* TiSi₂O₆ in C222, orthorhombic: AM05 (remark: doubtful) average electron effective mass 3.32 m_e
* TiSiC₂ in P6₃mc, hexagonal: GGA-PBEsol average electron effective mass 0.68 m_e
* Mg₅ZnO₆ in C2/m, monoclinic, +3% shear strain between [001] and [010]: GGA-PBE average electron effective mass 0.33 m_e
* ScInYGaN₄ in P2/m, monoclinic, -0.8% uniaxial strain along [100]: GGA-PBEsol (remark: doubtful: the gap is so narrow that the bands may be inverted) average electron effective mass 0.07 m_e
* Ge₂SiN₄ in Pm, monoclinic: PW91 average electron effective mass 0.34 m_e
* Bi5SbSeTe8, sheet, +1% biaxial strain in its plane: revPBE+D3(BJ) average electron effective mass 0.10 m_e
* Zn5Se4Te in I-4m2, +4.5% shear strain between [110] and [001]: AM05 average electron effective mass 0.09 m_e
* ordered CuGa₀.₅Al₀.₅O₂ in P-3m1, trigonal, -1% biaxial strain in the (0001) plane: GGA-PBEsol average electron effective mass 0.54 m_e
* ordered PbHf₀.₅Ti₀.₅O₃ in I4mm, tetragonal, +1% biaxial strain in the (100) plane: r²SCAN (remark: doubtful) average electron effective mass 0.99 m_e
* K2TaBiO6 in Fm-3m: r²SCAN average electron effective mass 0.27 m_e
* ordered Zr₀.₅Ti₀.₅O₂ in P2₁/c, monoclinic: r²SCAN average electron effective mass 1.02 m_e
* La₂Ti₂O₇ in Fd-3m, cubic, on the lattice of La2Zr2O7: GGA-PBEsol average electron effective mass 0.98 m_e
* Ca₄SnPbO₈ in P2/m, monoclinic, -3% biaxial strain in the (100) plane: r²SCAN average electron effective mass 0.45 m_e
* ordered inverse spinel Mg₂TiO₄: LDA average electron effective mass 3.86 m_e
* Zn₂TiSnO₆ in R3, rhombohedral: mBJ (remark: doubtful) average electron effective mass 1.56 m_e
* GeSi₂N₄ in Pm, monoclinic, at 6 GPa: GFN1-xTB (tight binding) average electron effective mass 0.91 m_e
* RbPbI₂Br in Pmmm, orthorhombic, at 1.5 GPa: optB88-vdW (remark: doubtful) average electron effective mass 0.23 m_e
* ordered Al₀.₅Ga₀.₅BN₂ in Amm2, orthorhombic, -2% uniaxial strain along [001]: PW91 average electron effective mass 0.68 m_e
* NaLiIr2O4 in P2/m: GGA-PBE (remark: doubtful) average electron effective mass 1.14 m_e
* ordered Ge₀.₂₅Si₀.₇₅O₂ in C2, monoclinic, -1% biaxial strain in the (001) plane: r²SCAN average electron effective mass 0.58 m_e
* YAl₃N₄ in Pm-3m, cubic: r²SCAN average electron effective mass 0.33 m_e
* LiMg6GaO8 in P4/mmm: GGA-PBE average electron effective mass 0.43 m_e
* ordered W₀.₅Mo₀.₅SeTe in P3m1, trigonal, +0.75% uniaxial strain along [11-20]: rev-vdW-DF2 (remark: doubtful) average electron effective mass 0.56 m_e
* ordered Sn₀.₂₅Ge₀.₅Si₀.₂₅O₂ in Cmm2, orthorhombic, -2% biaxial strain in the (001) plane: GGA-PBE average electron effective mass 0.24 m_e